Σ5 (310)[001] symmetric tilt grain boundary in bcc V | DFT (r2SCAN) (remark: this method missed its lab check) | EGB: 1.2 J/m^2 | excess volume divided by interface area, δV: 0.14 Å